* W2MoSi6 (tungsten molybdenum silicide) (C222), -0.5% (001) biaxial strain: PBE E_strained − E_unstrained 0.907 meV atom⁻¹, average of the two in-plane principal stresses (tension taken as positive) -2.077 GPa
* Ge1 Ni2 Pd2 Si3 (Pm), +2% (001) biaxial strain: SevenNet-l3i5 (machine-learned potential) E_strained − E_unstrained 5.093 meV atom⁻¹, average of the two in-plane principal stresses (tension taken as positive) 2.890 GPa
* As1 I2 Sr2 Tl1 (P-6m2), +1.5% (0001) biaxial strain: PBE E_strained − E_unstrained 2.380 meV atom⁻¹, average of the two in-plane principal stresses (tension taken as positive) 0.685 GPa
* molybdenum mononitride (P6_3/mmc), uniaxial strain ∥ [0001]: +2.4%: PBEsol E_strained − E_unstrained 11.88 meV atom⁻¹, σ (uniaxial, tension positive) 15.93 GPa
* MnRhNiSn intermetallic (F-43m), +1% (111) biaxial strain: PET-OMat-S (machine-learned potential) E_strained − E_unstrained 2.568 meV atom⁻¹, average of the two in-plane principal stresses (tension taken as positive) 2.758 GPa
* magnesium metagermanate (Cm), uniaxial strain ∥ [100]: +1%: rigid-ion Morse (force field) E_strained − E_unstrained 0.437 meV atom⁻¹, σ (uniaxial, tension positive) 1.281 GPa
* KCdSb (potassium cadmium antimonide) (P4/nmm), -3% (001) biaxial strain: LDA E_strained − E_unstrained 10.61 meV atom⁻¹, average of the two in-plane principal stresses (tension taken as positive) -1.952 GPa
* BaSrRu2O6 (Imm2), -2.4% biaxial strain in the (001) plane, other dimensions held: PBE (remark: doubtful) E_strained − E_unstrained 19.19 meV atom⁻¹